Calculated properties

Compound	Case	Theory	Remark	Result
the reaction NH3* → NH2* + H* on Mo(110) precovered with 1.7 (Cp) per nm²	1.75 nm² cell	harmonic transition-state theory on RPBE//rev-vdW-DF2	any barrier to entering the layer is left out	log10 of the reaction probability per collision from the gas (300 °C, if the layer doesn't block it) -7.4
an O vacancy in a stack of monoclinic HfO2(010) between TiN(001) electrodes with 3.7 more O per nm²	9.2 Å from the electrode's outer plane at interface 2, in the monoclinic HfO2, at a site bonded to 3 Hf, 9.4×10¹³ per cm²	r²SCAN	one site in one model	charge state at the electrode's Fermi level 2 e; number of Bader electrons that the electrode gains from the defect 1.12; shortest distance across the vacancy, Hf-Hf 3.67 Å
non-crystalline In–Ga–Zn oxide with [In]:[Ga]:[Zn] = 3:1:2	O atom (bonded to 4 In; 3.05 Å from the defect) at interstitial H (charge -1; as H on metal; nearest metals Zn at 1.7 Å, In at 1.9 Å, Ga at 2.4 Å, Zn at 3.2 Å and In at 3.3 Å)	r²SCAN	not checked against measurements; a learned potential made the glass; usually not the lowest form at this charge; without the cell's charged background, about 0.2 eV higher per unit of positive charge; with the core hole its sign may differ	initial-state O 1s binding-energy shift (relative to its element's mean in the defect-free film) 0.34 eV; initial-state O 1s binding-energy shift (relative to the same atom without the defect) -0.07 eV
Pca2_1 HfO$_{2}$ (001) slab in vacuum (8 cation layers)	c as polar axis, F⁻ bound to the positive polar surface and F on O sites of the negative one, areal density 1 per 26 Å² each	one-shot HSE06 on r²SCAN+rVV10 orbitals and geometries	not checked against measurements; rough, as the bare film leaves this phase	energy change from the bare film (per pair of charges put on the faces, taking up HF and giving off H2O, negative if favorable) -0.739 eV
surface step CH$_{2}$CH(ads) → CH$_{2}$(ads) + CH(ads) on CsCl-structured RuSi(110) with mixed Ru/Si termination	-	optB88-vdW//rev-vdW-DF2	the same calculation in rev-vdW-DF2 missed its lab check	activation barrier from the adsorbed reactant 1.56 eV
gas-phase dissociative electron attachment e⁻ + Hdmamp → (CH3)2NCH2C(CH3)2⁻ + OH	parent molecule: 1-dimethylamino-2-methyl-2-propanol	r²SCAN-D4//ωB97X-D3(BJ)	not checked against measurements	thermochemical threshold energy at 0 K 3.68 eV
first transition state for cleavage of the Si–Ge bond in the SiGe cluster model SiH$_{2}$(OH)-GeH$_{3}$ by OH⁻ in aqueous solution	3 further explicit waters, etchant at 1 mol/L, associative path; at this point: Si-O forms	B3LYP-D4/C-PCM	-	Si-Ge distance (bond to the leaving group) 2.387 Å; magnitude of the imaginary frequency 54 cm-1; Si-O distance (forming bond) 2.692 Å; angle between the forming bond and the bond to the leaving group 75 degrees
tetragonal (P42/nmc) HfO2 with Sr on 3.12% of the cation sites and compensating vacancies on 1.56% of the O sites	clamped to the polar phase's (001) plane at -3% biaxial strain, in its own lowest orientation, one quasi-random Hf31SrO63 cell	HSE06 on r²SCAN+rVV10 geometries	not checked against measurements; the tetragonal cell is distorted, and is tetragonal only on average	highest filled level relative to the polar Pca21 film's (aligned at the anions) -0.01 eV; lowest empty level relative to the polar Pca21 film's (aligned at the anions) 0.42 eV
interstitial hydrogen in amorphous indium zinc oxide (In:Zn = 1:1)	structure 2, 162 atoms per cell	DD-PBE0	a learned potential made the glass; the activation energy is too high, to judge by measurements	long-range migration barrier from the deepest site (charge +1) 1.23 eV
amorphous indium-zinc oxide (1:5 In:Zn)	O atom (neighbours Zn at 1.96 Å (which has 4 O), Zn at 1.97 Å (4 O), Zn at 2.08 Å (4 O), Zn at 2.18 Å (3 O); 2.72 Å from the defect) at an O vacancy (charge 0; the missing O was bonded to 4 Zn; nearest metals Zn at 1.4 Å, Zn at 1.7 Å, Zn at 2.1 Å, Zn at 2.5 Å and Zn at 3.6 Å)	LAK on r²SCAN geometries	such values missed their lab check; a learned potential made the glass	quadrupole coupling C_Q of ¹⁷O -1.69 MHz; field-gradient asymmetry η 0.82
amorphous TaB$_{2}$ with one added Ru atom	relaxed from the largest voids, site-averaged	RPBE on r²SCAN geometries	not checked against measurements; a learned potential made the glass	solution energy (against bulk Ru) 0.21 eV
the reaction CH3CH2I* → CH2CH2I* + H* on Rh(111)	-	optB88-vdW//rev-vdW-DF2	the same calculation in rev-vdW-DF2 missed its lab check; a reactant or product has no intact minimum; further bonds break past the saddle	activation barrier from the adsorbed reactant 0.20 eV; energy of the transition state relative to the gas-phase reactant -1.12 eV